hexagonal VPd₃ (P6₃/mmc) | HISS | computed Eg 0.00 eV
trigonal NaLiBe₂As₂ (P3̄m1), (112̄0) slab, thickness t = 5.7 Å | TPSS (remark: doubtful: it includes the strain energy of another functional's geometry) | γ_surf 0.76 J/m²
TiMoAlN (P-3m1), neutral Al-on-Ti antisite, 32-atom cell, from the pure elements | SevenNet-l3i5 (machine-learned potential) | defect formation energy 1.59 eV
CdZn2STe2 (I-4m2) | r2SCAN | V/N 27.3 Å³ per atom